Computed values

r²SCAN run on CdHf(PO4)2 (C2/m) finished: calculated E_g = 4.4 eV
HSE run on Na2CoTeO6 (Cc) finished: calculated E_g = 3.2 eV
r2SCAN+rVV10 run on Sr2TlN (Cmcm) finished: calculated E_g = 0.0 eV
GW (G₀W₀@r2SCAN) run on Pb5I2F8 (R3m) finished: calculated E_g = 4.6 eV
HSE run on Rb2OsF8 (Imm2) finished: calculated E_g = 3.2 eV
HSE run on TlMnBr6 (C2/m) finished: calculated E_g = 1.1 eV
HSE run on LiTl2AlCl6 (Fm-3m) finished: calculated E_g = 5.2 eV
HSE run on K2SrZrSe4 (P2/m) finished: calculated E_g = 1.6 eV
r²SCAN run on Mg30ZnNbO32 (P4/mmm) finished: calculated E_g = 1.3 eV
HSE run on Na2PbOsO6 (C2/m) finished: calculated E_g = 0.5 eV
HSE run on RbCaUCl6 (P-31c) finished: calculated E_g = 3.4 eV
HSE run on K2P3 (Fddd) finished: calculated E_g = 1.6 eV